Task: estimate the DFT (r2SCAN) result for the AlC2Nb3 (20-21) surface in P63/mmc.
Answer: γ_surf 2.31 J m⁻²

Q: What does DFT (r2SCAN) give for the (213) surface of PdAg3 in I4/mmm?
A: The γ_surf is 1.18 J m⁻².